r2SCAN predicts that an Au-for-Pt substitution (Au_Pt) in tetragonal Pt₄Ru₅ (#139) (1/12 substitution) has a DOS within ~0.4 eV of E_F of 0.943 states/eV per atom.
PBEsol+DMFT predicts that tetragonal FeMn₂Ni₂Pt(110) surface (#99) (t_film = 3.8 Å) has a long-time d-shell moment in the paramagnet (maximum over sites) of 4.098 Bohr magnetons and a largest instantaneous d-shell moment m_inst of 4.167 Bohr magnetons.